Simulation summary

* Y5BSe4 [I4/m]: r2SCAN cell parameter a 9.039 Å, cell length c 5.694 Å
* BaSe2S [P-421m]: HSE06 calculated minimum direct energy gap 2.070 eV